Calculated properties

When CNNbZr (P2_1/m, #11) is calculated with r²SCAN+D3(BJ)-ATM, the calculated band-gap energy is 0.00 eV.

We ran rVV10 on HfSe4Sn (C2/m, #12) and found that its V/N is 26.6 Å3/atom.

We ran HSE on CuHfNb (P4/nmm, #129) and found that its N(E) within ~0.2 eV of E_F is 0.640 states/eV per atom, its Voigt–Reuss–Hill shear modulus is 55.33 GPa, its Hill Young's modulus E_H is 146.5 GPa, its C11 is 207.2 GPa, its C12 is 93.36 GPa and its C13 is 103.9 GPa.

When Be3Se4Zn (P-43m, #215) (at 12 GPa) is calculated with PET-OMAD-S (machine-learned potential), the V/N is 16.0 Å3/atom.

When CuGa4InTe8 (P-42m, #111) is calculated with Hartree-Fock, the calculated lowest direct bandgap is 6.471 eV.

When Al3Ge2PtZr3 (P-62m, #189) is calculated with r²SCAN, the N(E) within ~0.2 eV of E_F is 0.695 states/eV per atom.

When S2Se2SnV (P-3m1, #164) (-2% biaxial strain in the (0001) plane) is calculated with rVV10 (remark: without LO-TO splitting), the top zone-centre optical mode is 356 cm⁻¹.

When CoNi3 (R-3m, #166) (+0.8% biaxial strain in the (0001) plane) is calculated with EAM (force field) (remark: without LO-TO splitting), the top zone-centre optical mode is 307 cm⁻¹.

We ran HSE on Al3BN4 (P-43m, #215) (at 6 GPa) and found that its calculated lowest direct bandgap is 4.667 eV.

When ordered AlP0.25As0.75 (Pmm2, #25) is calculated with GGA-PBEsol (remark: doubtful), the ε_s is 11.3.

When BaCdMg (P-6m2, #187) (on the lattice of BaMgAg) is calculated with HSE, the lowest zone-center optical phonon frequency (negative if imaginary) is 77.14 cm⁻¹.

When FeOSc3 (Pm-3m, #221) (-1.5% biaxial strain in the (111) plane) is calculated with LDA+SOC, the N(E) within ~0.2 eV of E_F is 1.176 states/eV per atom, the largest local magnetic moment (spin contribution) is 1.877 μ_B and the maximum on-site orbital magnetic moment (absolute value) is 0.070 μ_B.

We ran GGA-PBEsol on CuIr2Zn (P4mm, #99) and found that its V/N is 13.3 Å3/atom.

We ran MACE-MPA-0 (machine-learned potential) on CaIInO2 (C2/m, #12) and found that its V/N is 21.4 Å3/atom.

We ran HSE on Ti4SiO (P2/m) and found that its N(E) within ~0.2 eV of E_F is 0.629 states/eV per atom.

We ran r²SCAN on AuCu (Pm-3m) and found that its calculated band-gap energy is 0.00 eV.